Computed values

compound; symmetry; functional; result; lab value
tetragonal lithium magnesium iodide (Li2MgI4); I-4; HSE06 hybrid DFT; calculated minimum direct band gap 4.92 eV; -
orthorhombic intermetallic CsNaPdBi2; Cmcm; HSE06 hybrid DFT; calculated minimum direct band gap 0.97 eV; -
orthorhombic barium manganese antimonide (Ba2MnSb2); Ibam; r²SCAN+rVV10; calculated minimum direct band gap 0.86 eV; -
alpha-BaZn2As2; -; HSE06 hybrid DFT; calculated minimum direct band gap 0.73 eV; -
tetragonal rubidium gold chloride (RbAuCl2); I-42m; HSE06 hybrid DFT; calculated minimum direct band gap 4.40 eV; -
cubic intermetallic ZrAuGa; F-43m; r²SCANh; "calculated minimum direct band gap 1.26 eV; mass per unit volume 9.72 g/cm^3"; -
orthorhombic sodium thorium iron hydride (NaThFeH5); Imm2; HSE06 hybrid DFT; calculated minimum direct band gap 1.00 eV; -
orthorhombic Zn2SnON2; Cmc21; HSE06 hybrid DFT; calculated minimum direct band gap 1.57 eV; -
monoclinic Hg2SO4 (mercurous sulfate); P2/c; HSE06 hybrid DFT; "calculated minimum direct band gap 4.25 eV; mass per unit volume 6.66 g/cm^3; E_compound − E_competing phases -91 meV/atom"; -
tetragonal lithium copper selenide (Li4Cu2Se3); I-4m2; r²SCANh; "calculated minimum direct band gap 2.30 eV; mass per unit volume 4.32 g/cm^3; E_compound − E_competing phases 14 meV/atom"; -
monoclinic Na2CO3 (sodium carbonate); C2/m; HSE06 hybrid DFT; "calculated minimum direct band gap 5.83 eV; mass per unit volume 2.54 g/cm^3; E_compound − E_competing phases -228 meV/atom"; density 2.54 g/cm³ (298 K)
monoclinic lithium manganese chloride (Li3MnCl5); P2/m; r²SCAN+U; calculated minimum direct band gap 2.86 eV; -
Lu2SnTe4; Pnma; r²SCAN+rVV10; calculated minimum direct band gap 1.32 eV; -
orthorhombic thorium tantalum nitride (ThTaN3); Pnma; HSE06 hybrid DFT; calculated minimum direct band gap 1.53 eV; -
rhombohedral rubidium lithium yttrium selenide (RbLiY2Se4); R-3m; HSE06 hybrid DFT; calculated minimum direct band gap 3.49 eV; -
rhombohedral AlSiTe3; R-3; HSE06+D3; "calculated minimum direct band gap 1.80 eV; mass per unit volume 5.44 g/cm^3; E_compound − E_competing phases -76 meV/atom"; -